Relaxed structures from a DFT study of a Ga vacancy near the interface of pseudomorphic Al0.25Ga0.75N on GaN(0001)

They can include metastable forms and reference structures, such as a clean host or a free molecule. Learned potentials proposed many of the starting structures, and made any amorphous part.

A periodic cell (Al20Ga139N160, charge -3), relaxed in r2SCAN:
319
Lattice="12.7344 0 0 0 11.0283 0 0 0 25.7721" pbc="T T T"
N 3.183 1.838 0.655
N 6.367 1.841 0.705
N 9.548 1.839 0.659
N 12.733 1.84 0.7
N 1.589 4.592 0.7
N 4.776 4.594 0.705
N 7.956 4.595 0.71
N 11.142 4.594 0.705
N 3.183 7.353 0.701
N 6.367 7.352 0.66
N 9.549 7.353 0.706
N 12.732 7.351 0.655
N 1.592 10.107 0.698
N 4.773 10.107 0.701
N 7.959 10.108 0.705
N 11.139 10.107 0.701
Ga 1.596 0.92 1.344
Ga 4.768 0.922 1.343
Ga 7.963 0.922 1.348
Ga 11.136 0.922 1.343
Ga 3.181 3.669 1.346
Ga 9.55 3.67 1.349
Ga 1.585 6.434 1.344
Ga 4.779 6.436 1.347
Ga 11.147 6.436 1.347
Ga 0 9.184 1.345
Ga 6.365 9.184 1.347
Ga 0 3.675 1.357
Ga 6.365 3.676 1.361
Ga 7.952 6.438 1.351
Ga 3.181 9.19 1.356
Ga 9.55 9.19 1.359
N 1.592 0.919 3.279
N 4.774 0.921 3.279
N 7.959 0.919 3.291
N 11.137 0.921 3.279
N 3.182 3.675 3.286
N 6.366 3.676 3.3
N 9.549 3.674 3.293
N 12.733 3.677 3.293
N 1.589 6.429 3.28
N 4.778 6.433 3.288
N 7.956 6.436 3.296
N 11.141 6.433 3.288
N 3.182 9.189 3.287
N 6.367 9.187 3.287
N 9.548 9.189 3.295
N 12.733 9.187 3.28
Ga 0 1.834 3.947
Ga 6.362 1.834 3.949
Ga 3.179 7.352 3.949
Ga 4.771 10.11 3.948
Ga 11.146 10.11 3.948
Ga 3.181 1.835 3.95
Ga 9.553 1.835 3.952
Ga 1.591 4.594 3.953
Ga 4.769 4.596 3.953
Ga 7.958 4.596 3.95
Ga 11.145 4.596 3.953
Ga 0.003 7.353 3.952
Ga 6.362 7.354 3.956
Ga 9.553 7.354 3.954
Ga 1.59 10.109 3.959
Ga 7.957 10.107 3.952
N 3.192 1.836 5.872
N 6.369 1.84 5.89
N 9.546 1.841 5.891
N 12.724 1.835 5.87
N 1.591 4.583 5.891
N 4.774 4.596 5.891
N 7.958 4.6 5.894
N 11.141 4.596 5.891
N 0.005 7.342 5.873
N 3.177 7.341 5.871
N 6.362 7.356 5.896
N 9.553 7.356 5.894
N 1.59 10.108 5.875
N 4.777 10.117 5.871
N 7.957 10.108 5.891
N 11.139 10.117 5.87
Ga 4.765 0.913 6.54
Ga 7.957 0.917 6.541
Ga 11.151 0.913 6.54
Ga 6.362 3.678 6.541
Ga 9.554 3.678 6.542
Ga 1.591 6.432 6.543
Ga 7.958 6.443 6.545
Ga 1.59 0.9 6.596
Ga 0.001 3.657 6.555
Ga 3.179 3.658 6.555
Ga 4.758 6.441 6.555
Ga 11.157 6.442 6.555
Ga 0.016 9.196 6.596
Ga 3.165 9.196 6.597
Ga 6.35 9.201 6.555
Ga 9.566 9.201 6.555
N 1.59 1.084 8.433
N 3.325 9.101 8.435
N 12.591 9.102 8.433
N 4.783 0.923 8.484
N 7.957 0.924 8.489
N 11.133 0.923 8.484
N 3.208 3.694 8.495
N 6.376 3.668 8.492
N 9.539 3.669 8.49
N 12.707 3.695 8.498
N 1.591 6.417 8.486
N 4.793 6.406 8.495
N 7.958 6.437 8.492
N 11.121 6.407 8.495
N 6.39 9.205 8.495
N 9.525 9.205 8.497
Ga 0.035 1.804 9.11
Ga 3.146 1.805 9.107
Ga 6.358 1.828 9.121
Ga 9.558 1.829 9.119
Ga 1.591 4.585 9.11
Ga 4.779 4.595 9.125
Ga 7.959 4.599 9.12
Ga 11.134 4.596 9.125
Ga 0.012 7.393 9.105
Ga 3.17 7.392 9.107
Ga 6.353 7.369 9.109
Ga 9.563 7.368 9.111
Ga 4.723 10.095 9.109
Ga 7.957 10.112 9.126
Ga 11.196 10.096 9.11
N 3.19 1.847 11.08
N 6.367 1.835 11.087
N 9.547 1.837 11.082
N 12.724 1.845 11.085
N 1.593 4.594 11.083
N 4.78 4.595 11.091
N 7.96 4.597 11.085
N 11.13 4.595 11.091
N 3.186 7.338 11.084
N 12.728 7.34 11.079
N 6.367 7.355 11.077
N 9.547 7.352 11.083
N 4.785 10.113 11.085
N 7.955 10.114 11.092
N 11.133 10.113 11.085
N 1.586 10.112 11.349
Ga 1.591 0.894 11.671
Ga 4.759 0.913 11.702
Ga 7.959 0.919 11.71
Ga 11.152 0.913 11.703
Ga -0.001 3.67 11.69
Ga 3.181 3.668 11.701
Ga 6.364 3.673 11.699
Ga 9.55 3.671 11.71
Ga 1.588 6.441 11.697
Ga 4.769 6.439 11.702
Ga 7.956 6.44 11.703
Ga 11.148 6.438 11.702
Ga 0.022 9.2 11.671
Ga 3.155 9.203 11.658
Ga 6.357 9.195 11.704
Ga 9.556 9.197 11.693
N 4.744 0.938 13.685
N 7.988 0.937 13.684
N 11.107 0.938 13.684
N 1.621 0.978 13.705
N 3.187 3.648 13.682
N 9.546 3.638 13.684
N 6.369 3.673 13.659
N 12.728 3.683 13.657
N 1.559 6.45 13.682
N 4.813 6.446 13.681
N 7.927 6.449 13.68
N 11.165 6.445 13.682
N 12.697 9.134 13.705
N 3.217 9.169 13.677
N 6.373 9.153 13.683
N 9.543 9.19 13.658
Ga 1.59 10.109 14.171
Ga 0.003 1.841 14.278
Al 3.179 1.843 14.27
Ga 6.363 1.834 14.28
Al 9.552 1.835 14.27
Ga 1.59 4.597 14.274
Ga 4.775 4.596 14.277
Ga 7.957 4.595 14.28
Ga 11.14 4.595 14.277
Ga 3.186 7.352 14.277
Al 6.365 7.353 14.267
Ga 9.551 7.354 14.277
Al 12.728 7.352 14.269
Ga 4.773 10.104 14.279
Ga 7.958 10.107 14.278
Ga 11.143 10.104 14.279
N 3.191 1.842 16.18
N 9.547 1.839 16.175
N 1.559 4.573 16.249
N 12.732 7.342 16.179
N 6.367 7.352 16.174
N 9.549 7.388 16.25
N 1.622 10.09 16.214
N 6.369 1.875 16.251
N 12.727 1.877 16.255
N 4.808 4.577 16.25
N 7.927 4.578 16.25
N 11.17 4.576 16.251
N 3.184 7.379 16.255
N 4.75 10.094 16.256
N 7.989 10.091 16.251
N 11.104 10.094 16.256
Ga 1.596 0.911 16.812
Ga 4.77 0.922 16.839
Ga 7.963 0.921 16.839
Ga 11.136 0.922 16.838
Ga 3.183 3.669 16.838
Al 6.366 3.676 16.837
Ga 9.55 3.669 16.839
Al 12.733 3.674 16.836
Ga 1.585 6.433 16.837
Ga 4.779 6.436 16.838
Ga 7.952 6.437 16.838
Ga 11.147 6.436 16.839
Ga 0.009 9.188 16.812
Al 3.175 9.193 16.812
Ga 6.365 9.184 16.839
Al 9.55 9.191 16.837
N 6.366 3.676 18.736
N 12.732 3.678 18.736
N 3.182 9.19 18.723
N 9.547 9.188 18.737
N 1.624 0.938 18.793
N 4.743 0.939 18.807
N 7.991 0.938 18.806
N 11.106 0.938 18.807
N 3.183 3.639 18.806
N 9.549 3.637 18.806
N 1.557 6.451 18.806
N 4.809 6.452 18.806
N 7.924 6.451 18.806
N 11.172 6.451 18.806
N -0.001 9.151 18.794
N 6.367 9.15 18.807
Ga 0.002 1.842 19.394
Al 3.18 1.836 19.395
Ga 6.366 1.843 19.402
Al 9.55 1.837 19.402
Ga 1.585 4.592 19.401
Ga 4.779 4.592 19.401
Ga 7.952 4.591 19.402
Ga 11.147 4.592 19.401
Al -0.001 7.354 19.395
Ga 3.182 7.361 19.394
Al 6.366 7.352 19.402
Ga 9.549 7.358 19.402
Ga 1.595 10.106 19.389
Ga 4.766 10.104 19.395
Ga 7.963 10.105 19.402
Ga 11.139 10.104 19.394
N 3.182 1.838 21.289
N 9.549 1.838 21.294
N 6.367 7.351 21.294
N 12.732 7.352 21.289
N -0.001 1.876 21.359
N 6.366 1.877 21.364
N 1.557 4.575 21.363
N 4.808 4.575 21.363
N 7.925 4.576 21.364
N 11.174 4.576 21.363
N 3.183 7.39 21.359
N 9.549 7.39 21.364
N 1.624 10.089 21.355
N 4.741 10.089 21.359
N 7.991 10.09 21.364
N 11.108 10.089 21.359
Ga 1.597 0.921 21.962
Ga 4.767 0.922 21.964
Ga 7.964 0.923 21.968
Ga 11.136 0.922 21.964
Ga 3.182 3.667 21.965
Al 6.366 3.676 21.969
Ga 9.549 3.668 21.969
Al 12.733 3.675 21.965
Ga 1.584 6.437 21.963
Ga 4.78 6.437 21.966
Ga 7.951 6.436 21.969
Ga 11.148 6.437 21.966
Ga -0.001 9.183 21.962
Al 3.181 9.19 21.963
Ga 6.365 9.183 21.966
Al 9.55 9.19 21.967
N 1.626 0.939 23.916
N 4.739 0.939 23.919
N 7.993 0.939 23.922
N 11.106 0.939 23.919
N 3.183 3.635 23.919
N 9.549 3.636 23.922
N 6.366 3.676 23.859
N 12.732 3.676 23.855
N 1.555 6.453 23.917
N 4.809 6.453 23.92
N 7.923 6.452 23.923
N 11.176 6.453 23.92
N 6.366 9.149 23.92
N 12.733 9.149 23.916
N 3.182 9.19 23.854
N 9.549 9.189 23.857
Ga -0.001 1.842 24.53
Al 3.182 1.838 24.538
Ga 6.366 1.842 24.533
Al 9.55 1.838 24.54
Ga 1.586 4.592 24.53
Ga 4.778 4.593 24.533
Ga 7.954 4.593 24.537
Ga 11.146 4.592 24.533
Al -0.001 7.352 24.538
Ga 3.182 7.357 24.531
Al 6.366 7.352 24.541
Ga 9.55 7.356 24.534
Ga 1.595 10.106 24.529
Ga 4.769 10.106 24.531
Ga 7.962 10.106 24.533
Ga 11.138 10.106 24.531

A periodic cell (Al20Ga139N160, charge -2, net moment 1 μB), relaxed in r2SCAN:
319
Lattice="12.7344 0 0 0 11.0283 0 0 0 25.7721" pbc="T T T"
N 3.182 1.839 0.658
N 6.367 1.841 0.707
N 9.547 1.839 0.661
N 12.732 1.841 0.702
N 1.588 4.593 0.702
N 4.776 4.594 0.707
N 7.955 4.595 0.711
N 11.141 4.594 0.706
N 3.182 7.354 0.705
N 6.366 7.352 0.663
N 9.548 7.354 0.707
N 12.732 7.351 0.658
N 1.591 10.108 0.701
N 4.772 10.108 0.705
N 7.958 10.109 0.707
N 11.138 10.108 0.703
Ga 1.595 0.922 1.339
Ga 4.768 0.923 1.339
Ga 7.963 0.922 1.344
Ga 11.135 0.922 1.339
Ga 3.18 3.67 1.341
Ga 9.549 3.67 1.345
Ga 1.584 6.434 1.339
Ga 4.778 6.436 1.343
Ga 7.952 6.437 1.347
Ga 11.145 6.436 1.343
Ga 6.365 9.185 1.343
Ga 12.732 9.184 1.339
Ga 6.365 3.677 1.357
Ga 12.732 3.676 1.353
Ga 3.18 9.191 1.352
Ga 9.549 9.19 1.354
N 1.591 0.922 3.28
N 4.774 0.922 3.282
N 7.958 0.92 3.292
N 11.136 0.921 3.28
N 3.181 3.676 3.286
N 6.365 3.678 3.301
N 9.548 3.675 3.293
N 12.732 3.678 3.293
N 1.588 6.43 3.282
N 4.776 6.435 3.29
N 7.954 6.436 3.295
N 11.139 6.433 3.287
N 3.18 9.191 3.292
N 6.365 9.188 3.29
N 9.546 9.189 3.295
N 12.73 9.187 3.28
Ga 3.18 1.837 3.942
Ga 6.364 1.837 3.942
Ga 9.552 1.837 3.946
Ga 12.731 1.836 3.94
Ga 1.589 4.593 3.945
Ga 4.769 4.596 3.945
Ga 7.959 4.597 3.944
Ga 11.142 4.596 3.946
Ga 3.177 7.35 3.935
Ga 6.363 7.354 3.948
Ga 9.552 7.353 3.946
Ga 12.733 7.352 3.943
Ga 1.582 10.113 3.942
Ga 4.772 10.113 3.935
Ga 7.957 10.109 3.945
Ga 11.142 10.111 3.94
N 3.192 1.839 5.87
N 6.367 1.841 5.889
N 9.546 1.84 5.89
N 12.724 1.835 5.869
N 1.59 4.587 5.89
N 4.771 4.599 5.89
N 7.957 4.6 5.892
N 11.14 4.594 5.889
N 0.001 7.341 5.871
N 3.175 7.349 5.876
N 6.361 7.357 5.894
N 9.551 7.355 5.892
N 1.581 10.113 5.873
N 4.772 10.115 5.875
N 7.954 10.11 5.89
N 11.136 10.116 5.869
Ga 4.765 0.922 6.533
Ga 7.957 0.92 6.536
Ga 11.149 0.914 6.536
Ga 3.178 3.663 6.547
Ga 6.362 3.681 6.535
Ga 9.552 3.677 6.537
Ga 12.732 3.659 6.548
Ga 1.582 6.43 6.535
Ga 4.761 6.44 6.539
Ga 7.959 6.441 6.538
Ga 11.151 6.437 6.547
Ga 3.153 9.205 6.513
Ga 6.356 9.2 6.539
Ga 9.562 9.198 6.547
Ga 1.589 0.914 6.58
Ga 0 9.19 6.58
N 1.607 1.063 8.428
N 3.371 9.081 8.407
N 12.606 9.098 8.427
N 4.782 0.934 8.482
N 7.954 0.925 8.487
N 11.137 0.918 8.481
N 3.204 3.702 8.49
N 6.369 3.684 8.488
N 9.537 3.667 8.486
N 12.711 3.681 8.493
N 1.581 6.418 8.483
N 4.774 6.439 8.489
N 7.95 6.439 8.488
N 11.117 6.402 8.49
N 6.362 9.203 8.489
N 9.524 9.201 8.492
Ga 0.04 1.791 9.111
Ga 3.15 1.822 9.113
Ga 6.364 1.844 9.123
Ga 9.561 1.828 9.119
Ga 1.583 4.579 9.114
Ga 4.773 4.603 9.127
Ga 7.961 4.6 9.122
Ga 11.134 4.587 9.125
Ga 3.147 7.336 9.142
Ga 6.358 7.365 9.119
Ga 9.558 7.363 9.114
Ga 12.728 7.382 9.111
Ga 4.766 10.145 9.144
Ga 7.957 10.117 9.126
Ga 11.2 10.096 9.113
N 3.191 1.847 11.078
N 6.368 1.837 11.084
N 9.55 1.835 11.077
N 12.731 1.837 11.08
N 1.592 4.594 11.08
N 4.778 4.6 11.086
N 7.96 4.598 11.082
N 11.133 4.592 11.087
N 3.183 7.341 11.088
N 12.727 7.339 11.076
N 6.366 7.356 11.077
N 9.547 7.35 11.079
N 4.784 10.114 11.09
N 7.954 10.112 11.085
N 11.139 10.109 11.08
N 1.599 10.103 11.265
Ga 1.596 0.88 11.672
Ga 4.762 0.923 11.714
Ga 7.961 0.92 11.712
Ga 11.154 0.911 11.704
Ga 0 3.664 11.693
Ga 3.18 3.67 11.707
Ga 6.366 3.676 11.702
Ga 9.552 3.67 11.712
Ga 1.58 6.436 11.71
Ga 4.772 6.438 11.715
Ga 7.958 6.438 11.709
Ga 11.147 6.435 11.706
Ga 0.034 9.202 11.671
Ga 3.153 9.205 11.689
Ga 6.363 9.193 11.715
Ga 9.56 9.195 11.694
N 4.746 0.937 13.685
N 7.989 0.937 13.681
N 11.11 0.936 13.68
N 1.623 0.964 13.695
N 3.187 3.646 13.681
N 9.547 3.637 13.681
N 6.369 3.674 13.657
N 12.73 3.679 13.654
N 1.56 6.449 13.683
N 4.811 6.447 13.682
N 7.927 6.45 13.678
N 11.167 6.446 13.68
N 12.71 9.139 13.695
N 3.213 9.172 13.681
N 6.373 9.154 13.682
N 9.546 9.189 13.654
Ga 1.59 10.109 14.213
Ga 0.006 1.837 14.279
Al 3.178 1.84 14.273
Ga 6.366 1.836 14.285
Al 9.554 1.834 14.272
Ga 1.59 4.594 14.28
Ga 4.775 4.594 14.284
Ga 7.959 4.594 14.284
Ga 11.142 4.594 14.281
Ga 3.185 7.351 14.288
Al 6.367 7.353 14.274
Ga 9.552 7.354 14.281
Al 12.729 7.354 14.271
Ga 4.776 10.105 14.289
Ga 7.961 10.107 14.284
Ga 11.147 10.104 14.279
N 3.19 1.841 16.178
N 9.549 1.838 16.174
N 1.56 4.573 16.249
N 7.928 4.577 16.249
N 11.171 4.575 16.249
N -0.001 7.344 16.177
N 6.368 7.352 16.175
N 9.549 7.388 16.249
N 1.623 10.09 16.226
N 6.37 1.875 16.251
N 12.73 1.875 16.252
N 4.808 4.577 16.251
N 3.184 7.38 16.257
N 4.75 10.094 16.257
N 7.99 10.091 16.25
N 11.107 10.092 16.252
Ga 1.597 0.914 16.824
Ga 4.77 0.923 16.844
Ga 7.965 0.922 16.843
Ga 11.137 0.921 16.84
Ga 3.183 3.668 16.843
Al 6.367 3.676 16.841
Ga 9.551 3.668 16.842
Al 12.733 3.673 16.838
Ga 1.585 6.433 16.843
Ga 4.781 6.435 16.845
Ga 7.953 6.437 16.843
Ga 11.148 6.435 16.842
Ga 0.006 9.186 16.824
Al 3.178 9.192 16.825
Ga 6.367 9.184 16.845
Al 9.552 9.19 16.84
N 6.367 3.676 18.738
N 12.733 3.676 18.737
N 3.183 9.19 18.729
N 9.549 9.189 18.738
N 1.625 0.937 18.798
N 4.743 0.938 18.809
N 7.992 0.938 18.807
N 11.107 0.938 18.806
N 3.183 3.638 18.807
N 9.549 3.637 18.806
N 1.558 6.45 18.808
N 4.809 6.451 18.809
N 7.925 6.451 18.807
N 11.173 6.451 18.807
N -0.001 9.151 18.798
N 6.368 9.15 18.809
Ga 0.001 1.842 19.399
Al 3.181 1.837 19.4
Ga 6.367 1.844 19.406
Al 9.551 1.837 19.404
Ga 1.585 4.591 19.404
Ga 4.78 4.591 19.405
Ga 7.953 4.591 19.405
Ga 11.147 4.591 19.404
Al -0.001 7.353 19.399
Ga 3.182 7.36 19.4
Al 6.367 7.351 19.406
Ga 9.55 7.358 19.405
Ga 1.596 10.106 19.395
Ga 4.767 10.104 19.401
Ga 7.964 10.105 19.406
Ga 11.139 10.104 19.399
N 3.182 1.837 21.293
N 9.549 1.838 21.296
N 6.367 7.351 21.297
N 12.733 7.352 21.292
N -0.001 1.876 21.362
N 6.367 1.876 21.367
N 1.557 4.575 21.365
N 4.808 4.575 21.366
N 7.925 4.576 21.366
N 11.174 4.575 21.365
N 3.183 7.39 21.363
N 9.549 7.39 21.366
N 1.624 10.089 21.36
N 4.741 10.089 21.363
N 7.991 10.09 21.366
N 11.108 10.089 21.362
Ga 1.597 0.922 21.965
Ga 4.767 0.922 21.967
Ga 7.964 0.923 21.969
Ga 11.136 0.922 21.966
Ga 3.182 3.668 21.967
Al 6.366 3.676 21.971
Ga 9.549 3.668 21.969
Al 12.733 3.675 21.967
Ga 1.584 6.437 21.966
Ga 4.78 6.437 21.968
Ga 7.951 6.436 21.97
Ga 11.148 6.437 21.968
Ga -0.001 9.183 21.965
Al 3.182 9.19 21.966
Ga 6.365 9.183 21.968
Al 9.55 9.19 21.969
N 1.625 0.939 23.92
N 4.739 0.939 23.923
N 7.992 0.939 23.924
N 11.105 0.939 23.922
N 3.183 3.636 23.922
N 9.548 3.636 23.924
N 6.366 3.676 23.862
N 12.732 3.676 23.858
N 1.555 6.453 23.921
N 4.809 6.453 23.924
N 7.922 6.453 23.925
N 11.175 6.453 23.923
N 6.366 9.149 23.924
N 12.732 9.149 23.92
N 3.182 9.19 23.858
N 9.548 9.19 23.86
Al 3.182 1.838 24.537
Ga 6.366 1.843 24.532
Al 9.549 1.838 24.54
Ga 12.733 1.842 24.529
Ga 1.586 4.592 24.529
Ga 4.777 4.593 24.532
Ga 7.954 4.593 24.535
Ga 11.145 4.593 24.532
Ga 3.182 7.357 24.53
Al 6.366 7.352 24.541
Ga 9.549 7.356 24.532
Al 12.732 7.352 24.538
Ga 1.594 10.107 24.528
Ga 4.769 10.106 24.53
Ga 7.961 10.107 24.532
Ga 11.137 10.107 24.529

A periodic cell (Al20Ga139N160, charge -1), relaxed in r2SCAN:
319
Lattice="12.7344 0 0 0 11.0283 0 0 0 25.7721" pbc="T T T"
N 0.006 1.836 0.698
N 3.183 1.832 0.662
N 6.368 1.835 0.711
N 9.543 1.835 0.656
N 1.592 4.589 0.701
N 4.777 4.589 0.709
N 7.954 4.589 0.707
N 11.143 4.584 0.701
N 0.001 7.344 0.653
N 6.365 7.349 0.663
N 9.549 7.345 0.703
N 3.184 7.351 0.707
N 1.596 10.103 0.7
N 4.773 10.102 0.711
N 7.957 10.104 0.706
N 11.141 10.104 0.703
Ga 1.598 0.913 1.34
Ga 4.769 0.917 1.339
Ga 7.963 0.915 1.341
Ga 11.138 0.926 1.316
Ga 0.004 3.67 1.343
Ga 3.182 3.664 1.339
Ga 9.548 3.665 1.333
Ga 1.588 6.428 1.333
Ga 4.779 6.431 1.339
Ga 7.949 6.43 1.334
Ga 11.149 6.426 1.324
Ga 0.005 9.177 1.324
Ga 6.366 9.18 1.343
Ga 9.547 9.182 1.336
Ga 6.365 3.67 1.353
Ga 3.18 9.186 1.355
N 1.594 0.904 3.288
N 4.774 0.915 3.285
N 7.961 0.906 3.298
N 11.139 0.934 3.257
N 0.005 3.67 3.286
N 3.182 3.666 3.288
N 6.365 3.667 3.301
N 9.545 3.667 3.285
N 1.59 6.424 3.279
N 4.777 6.427 3.288
N 7.95 6.426 3.285
N 11.145 6.416 3.272
N 0.003 9.175 3.27
N 3.179 9.186 3.301
N 6.371 9.183 3.297
N 9.549 9.176 3.282
Ga 0.005 1.831 3.928
Ga 3.181 1.828 3.943
Ga 6.363 1.828 3.937
Ga 9.552 1.833 3.929
Ga 1.594 4.589 3.937
Ga 4.769 4.589 3.939
Ga 7.957 4.589 3.933
Ga 11.146 4.578 3.923
Ga 3.18 7.344 3.935
Ga 6.362 7.345 3.94
Ga 9.555 7.33 3.908
Ga 12.732 7.337 3.917
Ga 4.773 10.107 3.937
Ga 7.967 10.094 3.939
Ga 11.148 10.123 3.864
Ga 1.584 10.098 3.957
N 11.143 10.157 5.783
N 0 1.833 5.863
N 3.186 1.825 5.877
N 6.376 1.828 5.892
N 9.546 1.835 5.884
N 1.592 4.59 5.887
N 4.774 4.588 5.887
N 7.958 4.596 5.887
N 11.143 4.563 5.868
N 3.178 7.336 5.868
N 6.364 7.349 5.892
N 9.563 7.323 5.855
N 12.719 7.33 5.861
N 1.555 10.079 5.914
N 4.782 10.11 5.874
N 7.996 10.081 5.92
Ga 9.638 9.168 6.444
Ga 4.766 0.911 6.53
Ga 7.967 0.908 6.513
Ga 11.155 0.93 6.503
Ga 0.009 3.656 6.533
Ga 3.179 3.657 6.54
Ga 6.364 3.674 6.523
Ga 9.549 3.671 6.522
Ga 1.588 6.437 6.519
Ga 4.759 6.431 6.541
Ga 7.962 6.439 6.517
Ga 11.147 6.387 6.52
Ga 6.361 9.188 6.523
Ga 12.664 9.182 6.466
Ga 1.586 0.899 6.593
Ga 3.173 9.18 6.577
N 11.93 8.927 8.293
N 10.244 8.96 8.314
N 1.583 1.026 8.445
N 3.31 9.104 8.425
N 4.786 0.929 8.482
N 7.971 0.931 8.481
N 11.148 1.009 8.468
N 0.003 3.695 8.482
N 3.196 3.701 8.488
N 6.38 3.687 8.481
N 9.525 3.665 8.478
N 11.133 6.277 8.468
N 4.793 6.414 8.489
N 1.558 6.475 8.475
N 7.983 6.467 8.477
N 6.418 9.188 8.477
Ga 3.132 1.806 9.107
Ga 0.08 1.857 9.118
Ga 6.335 1.87 9.124
Ga 9.55 1.865 9.137
Ga 11.142 4.515 9.136
Ga 1.595 4.613 9.107
Ga 4.771 4.6 9.122
Ga 7.962 4.613 9.117
Ga 9.633 7.268 9.111
Ga 12.653 7.285 9.117
Ga 3.174 7.395 9.114
Ga 6.361 7.351 9.117
Ga 4.677 10.116 9.117
Ga 7.739 10.254 9.224
Ga 11.253 10.358 9.29
N 3.185 1.848 11.073
N 6.373 1.841 11.08
N 9.55 1.848 11.088
N 12.73 1.857 11.088
N 1.592 4.611 11.072
N 4.777 4.599 11.082
N 7.962 4.609 11.076
N 11.134 4.591 11.094
N 3.185 7.347 11.078
N 6.368 7.358 11.072
N 9.556 7.36 11.063
N 12.713 7.357 11.061
N 4.785 10.119 11.076
N 7.961 10.121 11.095
N 1.568 10.109 11.231
N 11.146 10.157 11.157
Ga 1.591 0.882 11.678
Ga 4.757 0.924 11.709
Ga 7.964 0.951 11.745
Ga 0.011 3.682 11.71
Ga 3.178 3.673 11.704
Ga 6.363 3.687 11.706
Ga 9.546 3.688 11.729
Ga 4.764 6.439 11.709
Ga 7.956 6.446 11.71
Ga 11.147 6.431 11.723
Ga 1.589 6.451 11.701
Ga 0.042 9.201 11.727
Ga 3.136 9.214 11.661
Ga 6.335 9.182 11.729
Ga 9.565 9.19 11.707
Ga 11.158 0.974 11.774
N 4.745 0.944 13.678
N 7.99 0.943 13.691
N 1.62 0.966 13.695
N 11.109 0.955 13.715
N 9.544 3.645 13.688
N 3.184 3.652 13.675
N 6.369 3.68 13.655
N 12.732 3.689 13.662
N 1.554 6.46 13.673
N 4.81 6.454 13.676
N 7.929 6.458 13.673
N 11.166 6.452 13.681
N 12.706 9.143 13.713
N 3.203 9.185 13.661
N 6.371 9.16 13.681
N 9.544 9.196 13.651
Ga 1.593 10.116 14.234
Al 3.177 1.846 14.273
Ga 6.357 1.844 14.294
Al 9.548 1.848 14.3
Ga 0.016 1.85 14.303
Ga 1.593 4.606 14.286
Ga 4.772 4.601 14.285
Ga 7.954 4.603 14.294
Ga 11.142 4.598 14.295
Ga 3.183 7.363 14.282
Al 6.364 7.356 14.277
Ga 9.55 7.358 14.293
Al 12.73 7.355 14.288
Ga 4.766 10.113 14.288
Ga 7.957 10.112 14.296
Ga 11.142 10.112 14.3
N 3.188 1.845 16.175
N 9.545 1.845 16.189
N 1.56 4.58 16.249
N 4.807 4.581 16.247
N 12.732 7.348 16.184
N 3.183 7.386 16.249
N 6.367 7.356 16.173
N 1.622 10.094 16.231
N 6.367 1.879 16.252
N 12.731 1.881 16.263
N 7.926 4.584 16.252
N 11.17 4.581 16.254
N 9.549 7.393 16.251
N 4.747 10.097 16.252
N 7.989 10.095 16.252
N 11.104 10.097 16.259
Ga 1.599 0.919 16.836
Ga 4.767 0.926 16.849
Al 0 3.681 16.849
Ga 3.183 3.672 16.846
Al 6.364 3.681 16.846
Ga 1.587 6.438 16.849
Ga 4.778 6.44 16.846
Ga 0.005 9.189 16.835
Al 3.178 9.195 16.83
Ga 6.363 9.187 16.85
Ga 7.961 0.926 16.855
Ga 11.136 0.927 16.854
Ga 9.548 3.676 16.855
Ga 7.95 6.442 16.851
Ga 11.147 6.44 16.854
Al 9.549 9.195 16.851
N 6.366 3.678 18.739
N 12.733 3.68 18.741
N 3.182 9.192 18.73
N 9.547 9.191 18.742
N 1.625 0.939 18.803
N 4.742 0.94 18.808
N 7.989 0.939 18.812
N 11.107 0.94 18.812
N 3.183 3.64 18.807
N 9.548 3.64 18.812
N 1.558 6.453 18.809
N 4.808 6.454 18.806
N 7.924 6.454 18.809
N 11.172 6.454 18.811
N 6.366 9.153 18.808
N 12.733 9.154 18.802
Ga 0.002 1.845 19.405
Al 3.182 1.839 19.405
Ga 6.364 1.846 19.411
Al 9.549 1.839 19.41
Ga 1.587 4.594 19.409
Ga 4.779 4.594 19.409
Ga 7.95 4.594 19.411
Ga 11.147 4.594 19.411
Al 0 7.355 19.405
Ga 3.183 7.362 19.404
Al 6.365 7.353 19.409
Ga 9.549 7.36 19.412
Ga 1.597 10.107 19.402
Ga 4.766 10.107 19.405
Ga 7.962 10.107 19.412
Ga 11.138 10.107 19.407
N 3.184 1.838 21.295
N 9.549 1.838 21.299
N -0.001 7.352 21.295
N 6.366 7.352 21.298
N 0 1.875 21.365
N 6.365 1.876 21.368
N 1.559 4.575 21.367
N 4.808 4.576 21.367
N 7.923 4.576 21.368
N 11.174 4.575 21.368
N 3.184 7.39 21.364
N 9.549 7.389 21.369
N 1.625 10.089 21.363
N 4.741 10.09 21.365
N 7.99 10.089 21.369
N 11.108 10.089 21.366
Ga 1.599 0.921 21.966
Ga 4.767 0.921 21.971
Ga 7.963 0.922 21.971
Ga 11.136 0.922 21.968
Al 0 3.675 21.968
Ga 3.183 3.667 21.97
Al 6.365 3.675 21.973
Ga 9.549 3.668 21.97
Ga 1.586 6.437 21.967
Ga 4.78 6.436 21.971
Ga 7.95 6.436 21.971
Ga 11.149 6.436 21.968
Ga 0 9.182 21.966
Al 3.183 9.189 21.968
Ga 6.364 9.182 21.971
Al 9.549 9.19 21.971
N 1.628 0.936 23.92
N 4.74 0.935 23.927
N 7.991 0.936 23.924
N 11.107 0.937 23.923
N 3.184 3.632 23.924
N 9.548 3.633 23.924
N 0 3.674 23.858
N 6.365 3.672 23.863
N 7.921 6.45 23.926
N 11.176 6.45 23.923
N 1.558 6.45 23.922
N 4.809 6.45 23.926
N 0 9.147 23.921
N 6.365 9.147 23.925
N 3.184 9.187 23.86
N 9.549 9.187 23.862
Ga 0.003 1.84 24.524
Al 3.183 1.834 24.539
Ga 6.366 1.839 24.533
Al 9.547 1.835 24.534
Ga 1.589 4.59 24.526
Ga 4.778 4.59 24.532
Ga 7.953 4.589 24.53
Ga 11.146 4.588 24.526
Al 0.001 7.348 24.532
Al 6.365 7.35 24.54
Ga 3.183 7.355 24.531
Ga 9.549 7.352 24.526
Ga 1.597 10.104 24.526
Ga 4.77 10.103 24.534
Ga 7.96 10.104 24.529
Ga 11.139 10.104 24.525
